Computed values

ωB97M-V/SMD//B3LYP-D4 with 12 explicit outer waters run on aqueous-phase deprotonation [Ca(NH3)(H2O)7]²⁺ → [Ca(NH3)(OH)(H2O)5]⁺ + H⁺ + H2O (remark: this method missed its lab check; the method's mean absolute error on like measurements is 1.6 log units) finished: negative base-10 logarithm of the acid dissociation constant at 25 °C = 12.2, ΔrG° at 25 °C = 69.6 kJ mol⁻¹
LC-ωPBE-D3(BJ)/SMD//B3LYP-D4 with no outer waters and a literature proton hydration energy run on the aqueous equilibrium [Ga(OH)2(H2O)4]⁺ ⇌ [Ga(OH)3(H2O)2] + H2O + H⁺ (remark: the same calculation in ωB97M-V/SMD missed its lab check; the method's mean absolute error on like measurements is 4.1 log units) finished: negative base-10 logarithm of the acid dissociation constant at 25 °C = 1.0
LC-ωPBE-D3(BJ)/SMD//B3LYP-D4 with no outer waters and a literature proton hydration energy run on ionization of [Ru(C2H3N3)(H2O)5]²⁺ in water to H⁺ and the conjugate base [Ru(C2H2N3)(H2O)5]⁺, ligand, in any protonation state: 1,2,4-triazole (remark: the same calculation in ωB97M-V/SMD missed its lab check; the method's mean absolute error on like measurements is 4.1 log units) finished: negative base-10 logarithm of the acid dissociation constant at 25 °C = 8.4
r²SCAN-D4/SMD//B3LYP-D4 with 12 explicit outer waters run on aqueous-phase deprotonation [Ge(H2O)4]²⁺ → [Ge(OH)(H2O)2]⁺ + H⁺ + H2O (remark: the same calculation in ωB97M-V/SMD missed its lab check; the method's mean absolute error on like measurements is 2.6 log units) finished: negative base-10 logarithm of the acid dissociation constant at 25 °C = -3.9
r²SCAN-D4/SMD//B3LYP-D4 with no outer waters and a literature proton hydration energy run on solution equilibrium C2H4N4 ⇄ C2H3N4⁻ + H⁺ (solvent: water), ligand, in any protonation state: 3-amino-1,2,4-triazole (remark: the same calculation in ωB97M-V/SMD missed its lab check; the method's mean absolute error on like measurements is 3.4 log units) finished: negative base-10 logarithm of the acid dissociation constant at 25 °C = 16.8
PBE0-D3(BJ)/SMD//B3LYP-D4 with 12 explicit outer waters run on the aqueous equilibrium [Cu(C6H5O2)(H2O)3]⁺ ⇌ [Cu(C6H4O2)(H2O)2] + H2O + H⁺, ligand, in any protonation state: catecholate (remark: the same calculation in ωB97M-V/SMD missed its lab check; the method's mean absolute error on like measurements is 2.2 log units; a structure keeps a stray imaginary mode; a ligand is largely a radical, so the oxidation state is only formal) finished: negative base-10 logarithm of the acid dissociation constant at 25 °C = 4.5
ωB97M-V/SMD//B3LYP-D4 with 12 explicit outer waters run on formation of the [NbO(C2O4)(OH)2(H2O)]⁻ anion by H⁺ release from aqueous [NbO(C2O4)(OH)(H2O)2], ligand, in any protonation state: oxalate (remark: this method missed its lab check; the method's mean absolute error on like measurements is 1.6 log units) finished: negative base-10 logarithm of the acid dissociation constant at 25 °C = 0.0, ΔrG° at 25 °C = -0.1 kJ mol⁻¹
ωB97M-V/SMD//B3LYP-D4 with 12 explicit outer waters run on the aqueous equilibrium [Ag(C3H4N2)(H2O)2]⁺ ⇌ [Ag(C3H4N2)(OH)] + H2O + H⁺, ligand, in any protonation state: imidazole (remark: this method missed its lab check; the method's mean absolute error on like measurements is 1.6 log units) finished: negative base-10 logarithm of the acid dissociation constant at 25 °C = 11.3, ΔrG° at 25 °C = 64.3 kJ mol⁻¹